{"formula": "Au2BiCs4Sb", "sg": "Amm2, No. 38", "xc": "PBEsol+D3(BJ)", "conduction-band effective mass [m_0]": 0.40}
{"formula": "Ag2AlBO4", "sg": "I-4", "xc": "vdW-DF3-opt2", "conduction-band effective mass [m_0]": 0.37}
{"formula": "InGaAl2Sb4", "sg": "P-42m", "xc": "PBEsol", "conduction-band effective mass [m_0]": 0.12}
{"formula": "HgSTeZn", "sg": "I212121, No. 24", "xc": "r²SCAN+SOC", "conduction-band effective mass [m_0]": 0.07}
{"formula": "AgInGeTe4", "sg": "I-4", "xc": "MS-B86bl", "conduction-band effective mass [m_0]": 0.14}
{"formula": "Al2CuPSe2", "sg": "I-4m2, No. 119", "xc": "HSE06", "remark": "doubtful", "conduction-band effective mass [m_0]": 0.31}
{"formula": "Cd3Mg3S2Se4", "sg": "P-3m1, No. 164", "xc": "LDA", "remark": "doubtful: the gap is so narrow that the bands may be inverted", "conduction-band effective mass [m_0]": 0.25}
{"formula": "CdMgS2Te2Zn2", "sg": "P2, No. 3", "xc": "r²SCAN+D3(BJ)", "conduction-band effective mass [m_0]": 0.18}
{"formula": "Cl5Cs2KOZr", "sg": "I4mm, No. 107", "xc": "PBEsol", "remark": "doubtful", "conduction-band effective mass [m_0]": 1.90}
{"formula": "Ba2LuO3Br", "sg": "P4/nmm", "xc": "r2SCAN", "conduction-band effective mass [m_0]": 0.67}
{"formula": "Na2PdH6", "sg": "Fm-3m", "xc": "r2SCAN", "conduction-band effective mass [m_0]": 0.43}
{"formula": "Al4As3GaP2", "sg": "I-4m2, No. 119", "xc": "LDA", "remark": "doubtful", "conduction-band effective mass [m_0]": 0.36}
{"formula": "CsSe3Si", "sg": "P-1, No. 2", "xc": "TASK", "remark": "doubtful", "conduction-band effective mass [m_0]": 1.72}
{"formula": "Ag2O4Rb2Th", "sg": "C2/m, No. 12", "xc": "mBEEF", "conduction-band effective mass [m_0]": 0.65}
{"formula": "AcNa2Se4Y", "sg": "P2/m, No. 10", "xc": "mTASK", "conduction-band effective mass [m_0]": 0.58}
{"formula": "CaMgO6Ti2", "sg": "R3, No. 146", "xc": "PBEsol", "conduction-band effective mass [m_0]": 3.45}